Calculated properties

compound	space group	system	theory	remark	result
Hf6CoPd2	Amm2, no. 38	(010) face, film thickness 13.7 Å	PBEsol	-	DOS within ~0.2 eV of EF 0.948 states/eV per atom
PdAuAg4	C2/m, no. 12	-	PBEsol	-	DOS within ~0.2 eV of EF 0.273 states/eV per atom; Voigt–Reuss–Hill shear modulus 40.14 GPa; E_Hill 109.9 GPa; Poisson's ratio (Voigt–Reuss–Hill average) 0.369; vL (polycrystal) 3.938 km/s; shear sound speed (polycrystalline) 1.793 km/s
Ga2Al	P4/mmm, no. 123	(001) face, film thickness 18.4 Å	r2SCAN+D3(BJ)	-	DOS within ~0.2 eV of EF 0.325 states/eV per atom
MgNi2Ga	P4/mmm	(110) surface, 6.2 Å film	MS-PBEl	doubtful	DOS within ~0.2 eV of EF 0.713 states/eV per atom
TaGe2	P6222	(11-20) surface, 4.1 Å film	r2SCAN	doubtful	DOS within ~0.2 eV of EF 0.495 states/eV per atom
Sc4ZrRh5	P4/mmm	(110) surface, 9.1 Å film	BEEF-vdW	doubtful	DOS within ~0.2 eV of EF 0.653 states/eV per atom
Cs2BiF6	Fm-3m, no. 225	(111) face, film thickness 5.4 Å	HSE06	doubtful: the average over energy may be far from the value at the Fermi level itself, and can even change the other way	DOS within ~0.2 eV of EF 0.518 states/eV per atom
Nb2Mo	I4/mmm	-	WC	-	DOS within ~0.2 eV of EF 0.918 states/eV per atom; mean Fermi velocity ⟨vF⟩ 5.232 10⁵ m/s
HfPtNiIn	F-43m, no. 216	-	PBEsol	-	DOS within ~0.2 eV of EF 0.633 states/eV per atom; mean Fermi velocity ⟨vF⟩ 4.483 10⁵ m/s; Voigt–Reuss–Hill shear modulus 39.44 GPa; E_Hill 110.1 GPa; C11 195.4 GPa; C12 166.4 GPa
Nb2Fe	I4/mmm, no. 139	(100) face, film thickness 4.7 Å	PBEsol	-	DOS within ~0.2 eV of EF 1.064 states/eV per atom; spin polarisation in the vicinity of the Fermi level -5.62 %; largest local magnetic moment (spin contribution) 2.292 Bohr magnetons
CaPtGa	P-6m2, no. 187	(11-20) face, film thickness 10.7 Å	optB86b-vdW	-	DOS within ~0.2 eV of EF 0.578 states/eV per atom
LaYInGa	F-43m	(110) surface, 5.3 Å film	HSE06	-	DOS within ~0.2 eV of EF 0.821 states/eV per atom